Calculated properties

molybdenum phosphide [P-6m2], dissolved Bi, rich limits from the elemental reference phases or the onset of spontaneous vacancy formation, neglecting secondary compound phases; optB86b-vdW on r2SCAN geometries (remark: the same calculation in r2SCAN missed its lab check; this route is in doubt); equilibrium activation energy of diffusion by Mo vacancies, from its most stable site (Mo-rich): 8.37 eV; equilibrium activation energy of diffusion by Mo vacancies, from its most stable site (P-rich): 4.36 eV